DFT results

RPBE//r2SCAN+rVV10 run on W(110) bearing 0.9 terrace Cl per nm², etch step *WOCl + *Cl → WOCl2(g) (the W is an adatom, and takes Cl from the terrace), 1.13 nm² surface cell (remark: not checked against measurements; a higher saddle may lie on the way; a lower path may exist) finished: activation energy = 1.16 eV, reverse barrier from the adsorbed products = 0.44 eV
RPBE//r2SCAN+rVV10 run on α-cristobalite SiO2(101) terminated by 4.9 non-geminal single silanol groups per nm², reaction O-H* + SiH(NMe2)3 → O-SiH(NMe2)2* + HNMe2 (first ligand exchange), 1.63 nm² surface cell (remark: r2SCAN+rVV10 missed its lab check on barriers) finished: Ea (relative to the adsorbed state) = 0.61 eV, energy of the transition state above the separated reactants = 0.89 eV, reverse barrier from the adsorbed products = 1.02 eV, overall reaction barrier, maximum energy rise from any state to a subsequent state, including product desorption = 0.89 eV
HSE06-D3(BJ)//r2SCAN+rVV10 run on amorphous Si3N4 film surface with NH2 and NH site densities of 4.3 and 4.3 nm⁻², respectively, reaction N-H* + MoCl5 → N-MoCl4* + HCl at a full inhibitor layer of butylamine (bound by BuNH2 → C4H11N*; 1.7 per nm²), 1.16 nm² supercell (remark: not checked against measurements; an unconfirmed saddle; its edge-sharing tetrahedra may be unusually reactive; its electronic state is in doubt; one patch of a glass that a learned potential made; the slab has a lower form) finished: activation energy Ea referenced to the adsorbed state = 0.85 eV
rev-vdW-DF2//r2SCAN+rVV10 run on otherwise chlorine-terminated Si(001)-2×1 surface, reaction SnH4(g) → SnH3* + H* (dissociative adsorption) at the two atoms of one dimer (bare Si and bare Si), 2.36 nm² supercell (remark: r2SCAN+rVV10 missed its lab check on barriers) finished: forward barrier from the adsorbed state = 0.02 eV, ΔETS (vs. separated reactants) = -0.83 eV, backward energy barrier = 1.69 eV
RPBE//r2SCAN+rVV10 run on monoclinic HfO2(-111) ALD starting surface with 2.3 terminal hydroxyls and 2.3 bridging hydroxyls (OH) per nm², reaction O-Hf(NMe2)3* + H2O → O-Hf(NMe2)2(OH)* + HNMe2 (co-reactant's ligand exchange; following O-H* + Hf(NMe2)4 → O-Hf(NMe2)3* + HNMe2; the grafted Hf is bonded to two O of the surface), 1.31 nm² surface cell (remark: r2SCAN+rVV10 missed its lab check on barriers; the barrier may be largely the molecule's release from another site) finished: Ea (relative to the adsorbed state) = 1.24 eV, energy of the transition state above the separated reactants = 0.63 eV, reverse barrier from the adsorbed products = 1.47 eV
r2SCAN+rVV10 run on 2×1-reconstructed clean Ge(001) surface at −1.5% biaxial in-plane strain, reaction Si2H6(g) → SiH3* + SiH3* (dissociative adsorption; the two halves go to the two atoms of one dimer) at whichever two nearby dimer atoms give the lowest path (bare Ge and bare Ge), 2.48 nm² surface cell (remark: this method missed its lab check on barriers) finished: Ea (relative to the adsorbed state) = 0.94 eV, energy of the transition state above the separated reactants = 0.41 eV, activation energy for the back reaction = 2.37 eV, effective energy barrier (largest climb from any state to any later state on the path) = 0.94 eV
HSE06-D3(BJ)//r2SCAN+rVV10 run on amorphous TiO2 with 4.1 OH/nm², reaction O-H* + Hf(NO3)4 → O-Hf(NO3)3* + HNO3, 1.46 nm² supercell (remark: r2SCAN+rVV10 missed its lab check on barriers; one patch of a glass that a learned potential made) finished: activation energy Ea referenced to the adsorbed state = 0.74 eV, saddle-point energy relative to the isolated reactants = -0.99 eV
r2SCAN on r2SCAN+rVV10 geometries run on borophosphosilicate glass with three B and two P to 14 Si (modelled as Si28B6P4O75), reaction P=O + NH3 → P(NH2)-OH of one molecule with one P=O bond, at one 1.45 Å bond picked as typical, with the attacked P bonded to O at 1.45, O at 1.57, O at 1.57 and O at 1.60 Å, and the double bond's O to 1 P (remark: barely checked against measurements; the glass is a bond-switching model; other bonds change too; probably about 0.2 eV too low, to judge by coupled cluster on molecules; includes the molecule's move from another atom, where it may react more easily) finished: activation energy relative to the molecule's lowest-energy state next to the bond = 1.17 eV
RPBE//r2SCAN+rVV10 run on bare NiAl(110), etch step CH3F(g) → CH3 (on 1 Al and 2 Ni) + F (on 1 Al) (CH3F breaking its C-F bond), 0.92 nm² cell (remark: not checked against measurements) finished: activation energy Ea, referenced to the adsorbed state = 0.75 eV, ΔETS (relative to the separated reactants) = 0.90 eV, energy barrier for the back reaction = 1.65 eV, overall activation barrier (maximum energy increase from any state to a subsequent one) = 0.90 eV
ωB97M-V//r2SCAN+rVV10 run on otherwise H-covered Si0.75Ge0.25(001)-2×1, strained to the lattice of Si (−1.0%), reaction Si2H6(g) → SiH3* + SiH3* (dissociative adsorption) at the two atoms of one dimer (bare Si and bare Si), 2.36 nm² cell (remark: r2SCAN+rVV10 missed its lab check on barriers; one random arrangement of the alloy) finished: Ea (relative to the adsorbed state) = 0.77 eV, energy of the transition state above the separated reactants = 0.19 eV, activation energy for the back reaction = 2.98 eV, effective energy barrier (largest climb from any state to any later state on the path) = 0.77 eV
r2SCAN+rVV10 run on clean molybdenum (110) surface, reaction Hf(OtBu)4 → C16H35HfO4* + H* (by C-H scission; Hf(OtBu)4 = tetrakis(tert-butoxo)hafnium), 1.54 nm² supercell (remark: this method missed its lab check on barriers) finished: activation energy Ea referenced to the adsorbed state = 0.87 eV, saddle-point energy relative to the isolated reactants = -2.36 eV
RPBE//r2SCAN+rVV10 run on unpassivated GaN(10-10) surface, etch step (*Cl)2(*N)GaCl → the surface without it + GaCl3(g) (GaCl3 leaving; once the site has reacted with 3 Cl2), 0.99 nm² surface cell (remark: not checked against measurements; it's only for a move to another site; the saddle may be that of another motion) finished: activation energy = 0.61 eV, activation barrier in the backward direction from an intermediate = 1.65 eV, effective barrier (largest energy rise from an earlier to a later state along the pathway, including desorption) = 1.41 eV
optB88-vdW//r2SCAN+rVV10 run on TiN (100), bare, reaction MoCl5 → MoCl4* + Cl* at a full inhibitor layer of butanal (bound by butanal → C4H7O* + ½ H2; 5.6 per nm²), less one molecule per cell,, 1.78 nm² supercell (remark: not checked against measurements; from a constrained structure, not a true saddle; its electronic state is in doubt; the adsorbed precursor is ionized, so this holds only at about one per cell) finished: activation energy Ea referenced to the adsorbed state = 0.54 eV
optB88-vdW//r2SCAN+rVV10 run on amorphous Ta2O5 with 4.7 OH per nm², reaction O-H* + MoO2(acac)2 → O-MoO2(acac)* + Hacac (MoO2(acac)2 = bis(acetylacetonato)dioxomolybdenum), 1.27 nm² cell (remark: r2SCAN+rVV10 missed its lab check on barriers; a higher saddle may lie on the way; a lower path may exist; one patch of a glass that a learned potential made; the slab has a lower form) finished: activation energy Ea referenced to the adsorbed state = 0.25 eV, saddle-point energy relative to the isolated reactants = -1.84 eV
RPBE//r2SCAN+rVV10 run on H-covered Si(001)-2×1, reaction C (second layer) + Si (top layer) → C (top layer) + Si (second layer) (direct exchange between the top two layers; the two bonded atoms swap places directly, with no adatom or vacancy to help), 2.36 nm² cell (remark: not checked against measurements; a spin crossing wasn't calculated; a structure isn't fully relaxed; its electronic state is in doubt) finished: activation energy = 2.80 eV, activation energy for the back reaction = 3.26 eV
HSE06-D3(BJ)//r2SCAN+rVV10 with a ωB97M-V cluster correction run on Si0.5Ge0.5(100) (2×1) reconstruction with one F on each atom of the dimers, etch step (*Si)GeF3 + *Si-F → *Si + *Si + GeF4(g) (GeF4 leaving, with a neighbour's F; once the site has reacted with 2 F2), reactant-state bonds at one Ge centre: r(Ge–F) = 1.70/1.74/1.75 Å, r(Ge–Si) = 2.38 Å, cell area = 1.22 nm² (remark: r2SCAN+rVV10 missed its lab check on barriers; a higher saddle may lie on the way; a lower path may exist; one random arrangement of the alloy; other bonds change too; the saddle covers only a later part of the step) finished: activation energy = 2.80 eV, overall activation energy with desorption included, taken as the largest climb from any state to a later one = 2.80 eV